At the DFT-HSE06 level, an Al atom (bonded to 3 O at 1.78 to 1.86 Å and 1 Al at 2.67 Å; 1.6 Å from the defect's centre; 4.0 Å into the amorphous Al2O3 from the interface) at an O vacancy (charge -2; 5.2 Å into the amorphous Al2O3 from the interface) in a stack of amorphous Al₂O₃ on an amorphous SiO₂ substrate (remark: one small model of the interface) shows an IAO atomic charge of aluminum in the electronic ground state of 0.86 e.